r²SCAN run on cubic Nb2MoCo (#225), Cr dopant on a Nb site, 1 in 16 finished: substitution energy E_sub = 0.9 eV
HSE06 run on CdSb2 (P-3m1), P substituting for Sb, 1 in 18 (remark: doubtful: it includes the strain energy of another functional's geometry) finished: substitution energy E_sub = 0.4 eV
r²SCAN run on orthorhombic ordered Cd0.75Hg0.25Se (#31), As dopant on a Se site (site 1 of 3), 1 in 16 finished: substitution energy E_sub = 2.0 eV
r²SCAN run on rhombohedral Fe6Si (#166), Co dopant on a Fe site (next to 8 Fe), 1 in 24 finished: substitution energy E_sub = -0.2 eV
LDA run on cubic WNiAl2 (#225), Cu dopant on a Ni site, 1 in 8 (remark: doubtful: it includes the strain energy of another functional's geometry) finished: substitution energy E_sub = 0.6 eV
PBEsol run on tetragonal PtPdCuSn (#119), Mn dopant on a Pt site, 1 in 8 finished: substitution energy E_sub = 1.1 eV
r²SCAN+SOC run on NbC (P63/mmc), Ta substituting for Nb (site 1 of 2), 1 in 24 finished: substitution energy E_sub = 0.0 eV
HSE06 run on stannite copper cadmium germanium selenide (#121), Sn dopant on a Cu site, 1 in 8 (remark: doubtful: it includes the strain energy of another functional's geometry) finished: substitution energy E_sub = 2.4 eV
BEEF-vdW run on tetragonal Ba2Zn2AsSbF2 (#99), Ga dopant on a Zn site, 1 in 8 (remark: doubtful: it includes the strain energy of another functional's geometry) finished: substitution energy E_sub = 0.2 eV
BEEF-vdW run on Pt5Se8Te2 (P-1), S substituting for Se (site 1 of 4), 1 in 16 finished: substitution energy E_sub = 0.0 eV
r²SCAN run on chalcopyrite AgAlSe2 (I-42d), Sb substituting for Se, 1 in 16 finished: substitution energy E_sub = 2.3 eV
optPBE-vdW run on Ti2Ag (I4/mmm), Pb substituting for Ag, 1 in 9 finished: substitution energy E_sub = 0.3 eV
r²SCAN run on orthorhombic LaYbS3 (#63), Ca dopant on a La site, 1 in 6 (remark: doubtful) finished: substitution energy E_sub = 1.9 eV
r²SCAN+SOC run on luzonite (Cu3AsS4), Cd dopant on an As site, 1 in 4 (remark: doubtful: it includes the strain energy of another functional's geometry) finished: substitution energy E_sub = -0.4 eV
MACE-MPA-0 (machine-learned potential) run on Mo2GaC MAX phase (P63/mmc), Li substituting for Mo, 1 in 16 finished: substitution energy E_sub = 0.3 eV
OFR2 run on Sc8Ru2Al (Cm), Y substituting for Sc (5-fold site), 1 in 24 (remark: doubtful: it includes the strain energy of another functional's geometry) finished: substitution energy E_sub = 0.1 eV
r²SCAN run on InAlP2 (Pm), Si substituting for P (site 1 of 6), 1 in 12 (remark: doubtful) finished: substitution energy E_sub = 2.2 eV
HSE06 run on rhombohedral InRhF6 (#148), Mn dopant on a Rh site, 1 in 4 (remark: doubtful: it includes the strain energy of another functional's geometry) finished: substitution energy E_sub = -3.3 eV
HSE06 run on chalcopyrite ZnSnAs2 (I-42d), Ni substituting for Sn, 1 in 8 (remark: doubtful: it includes the strain energy of another functional's geometry) finished: substitution energy E_sub = 2.0 eV
HSE06 run on TaPd (P4/nmm), Na substituting for Ta, 1 in 16 finished: substitution energy E_sub = 2.5 eV
PBEsol run on tetragonal LiHg2AlSe4 (#82), Zn dopant on a Hg site (site 1 of 2), 1 in 10 finished: substitution energy E_sub = -0.9 eV
r²SCAN+rVV10 run on orthorhombic antimony trisulfide, Pt dopant on a Sb site (3-fold site), 1 in 16 finished: substitution energy E_sub = 1.1 eV
PBEsol run on orthorhombic ordered Ge0.6Si0.4 (#44), P dopant on a Si site (site 2 of 4), 1 in 20 finished: substitution energy E_sub = 0.5 eV
rVV10 run on monoclinic In2GaSe3 (#12), Si dopant on an In site (next to 1 In and 3 Se), 1 in 12 finished: substitution energy E_sub = 1.3 eV
SevenNet-l3i5 (machine-learned potential) run on CaTiF6 (Fm-3m), O substituting for F, 1 in 24 finished: substitution energy E_sub = 3.5 eV
r²SCAN run on tetragonal TiIrAl5 (#123), Ru dopant on an Ir site, 1 in 4 finished: substitution energy E_sub = 0.7 eV
r²SCAN+SOC run on wurtzite gallium arsenide, Br dopant on an As site, 1 in 24 (remark: doubtful: it includes the strain energy of another functional's geometry) finished: substitution energy E_sub = 2.1 eV
LDA run on anhydrite III (calcium sulfate) (#181), Y dopant on a Ca site, 1 in 6 (remark: doubtful: it includes the strain energy of another functional's geometry) finished: substitution energy E_sub = 2.2 eV
PBEsol run on tetragonal CZTS (#82), Pt dopant on a Zn site, 1 in 4 finished: substitution energy E_sub = 2.0 eV
MACE-MPA-0 (machine-learned potential) run on trigonal SbTe (#164), Be dopant on a Sb site (site 2 of 3), 1 in 18 (remark: doubtful: it includes the strain energy of another functional's geometry) finished: substitution energy E_sub = 0.6 eV
PBEsol run on tetragonal Y2IrNi3As4 (#115), Pb dopant on an As site (site 1 of 3), 1 in 16 finished: substitution energy E_sub = 2.0 eV
r²SCAN run on monoclinic Ta6NbN7 (#6), Ti dopant on a Ta site (site 2 of 3), 1 in 12 finished: substitution energy E_sub = -0.5 eV